Calculated properties

monoclinic hafnium oxide, point defect In_Hf, μ_tot(q = 0) = 1 μB, μ_tot(q = -1) = 0 μB | r²SCAN (remark: the same atoms are lower as another defect; depends on the cell's size; the host also self-traps holes; such energies were too low in their lab check) | vertical photoionization energy (hole release from charge 0): 0.41 eV